Computed values

compound & space group & method & absolute value of the nuclear quadrupole coupling constant of aluminum [MHz] & maximum aluminum nuclear quadrupole resonance (NQR) frequency [MHz] \\
\hline
TaAl & Cmcm & DFT (r2SCAN) & 6.49 & 1.82 \\